Calculated properties

Within LDA, the (10-10) surface of Ti3ZnN in P63/mmc (4.9 Å film) (remark: doubtful: it includes the strain energy of another functional's geometry) is found to have a surface energy of 2.2 J/m2.